Calculated properties

Crystal	Symmetry	Theory	Result
CsZn2PuBr8	R-3, No. 148	r2SCAN+rVV10	ΔE_hull 36 meV per atom; E_coh 3.13 eV atom⁻¹; calculated density 4.90 g/cm^3; ΔE_f with SOC -1.472 eV atom⁻¹
La8GeSe7	Fm-3m, No. 225	r2SCAN+rVV10	EFG tensor eigenvalue V_zz for Ge 0.00 ×10²¹ V/m²
Rb3LiCo2Br8	P-3m1	r2SCAN+U+rVV10	T_CW -18 K
NiPdO3	C2/c	r2SCAN+U	EFG tensor eigenvalue V_zz for Ni 3.77 ×10²¹ V/m²; η of the EFG at Ni 0.48; Ni quadrupolar coupling constant C_Q (absolute value) 14.8 MHz; maximum nickel nuclear quadrupole resonance (NQR) frequency 7.67 MHz